We ran r2SCAN ΔSCF on r2SCAN+rVV10 geometries on an S atom (in CH3O3S; bonded to 3 O and C) of the adsorbed product of the step OH* + MeSO3H → O3SMe* + H2O on α-cristobalite SiO2(101) surface with 4.9 single silanol groups per nm² (surface concentration Γ = 0.61 nm⁻²) (remark: its lab check passed, but had no case like this; the product may have lower forms) and found that its S 2p3/2 XPS binding energy referred to the vacuum level of the surface before adsorption and calibrated to a single measured peak is 174.83 eV.

We ran PBEsol ΔSCF on r2SCAN+rVV10 geometries on an S atom (in C6H5S; bonded to C, and to 3 Mo of the surface) of reacted PhSH (split into C6H5S (on Mo) and H (on Mo)) on Mo(110) (clean surface) (surface concentration Γ = 0.89 nm⁻²) (remark: its lab check passed, but had no case like this; other products may be lower) and found that its BE(S 2p3/2) relative to the Fermi edge with single-line experimental calibration is 162.91 eV.

When an S atom (in C2H5S; bonded to C, and to 2 Ru of the surface) of reacted EtSH (split into C2H5S (on Ru) and H (on Ru)) on bare, unpassivated (110) RuAl (surface concentration Γ = 1.00 nm⁻²) is calculated with r2SCAN ΔSCF on r2SCAN+rVV10 geometries (remark: its lab check passed, but had no case like this; other products may be lower), the BE(S 2p3/2) relative to the Fermi edge with single-line experimental calibration is 162.23 eV.

We ran PBEsol ΔSCF on r2SCAN+rVV10 geometries on an S atom (in a molecule with no bond to the surface; bonded to 3 F) of intact adsorbed SF4 on Al2O3 (amorphous, 7.2 surface OH per nm²) (surface concentration Γ = 0.90 nm⁻²) (remark: its lab check passed, but had no case like this; one small patch, and a learned potential made the glass; the surface is metastable, as it has a lower form; partly dissociated, with a bond stretched by over 18%; at best metastable, as a reacted form is lower; less sure, as electrons probably drifted into a level that the hole pulls down; a charge-transfer final state, so the main line may lie higher) and found that its S 2p3/2 XPS binding energy referred to the vacuum level of the surface before adsorption and calibrated to a single measured peak is 175.95 eV.

We ran RPBE ΔSCF on r2SCAN+rVV10 geometries on an S atom (bonded to H and C, and to Ir of the surface) of intact adsorbed MeSH on O-covered Ir(111) (0.25 ML, fcc sites, 2×2) (surface concentration Γ = 0.98 nm⁻²) (remark: its lab check passed, but had no case like this) and found that its BE(S 2p3/2) relative to the Fermi edge with single-line experimental calibration is 163.65 eV.

We ran HSE06 ΔSCF on r2SCAN+rVV10 geometries on an S atom (bonded to 2 C) of intact adsorbed thiophene on clean Si(100)-p(2×2) surface with asymmetric dimers (surface concentration Γ = 0.85 nm⁻²) (remark: its lab check passed, but had no case like this) and found that its S 2p3/2 XPS binding energy referred to the vacuum level of the surface before adsorption and calibrated to a single measured peak is 167.42 eV.

When an S atom (in CH3O3S; bonded to 3 O and C) of the adsorbed product of the step OH* + MeSO3H → O3SMe* + H2O on hydroxylated monoclinic HfO2(-111), with 2.3 terminal OH and 2.3 bridging OH per nm² (coverage 0.76 per nm²) is calculated with r2SCAN ΔSCF on r2SCAN+rVV10 geometries (remark: its lab check passed, but had no case like this; the product may have lower forms), the S 2p3/2 XPS binding energy referred to the vacuum level of the surface before adsorption and calibrated to a single measured peak is 173.87 eV.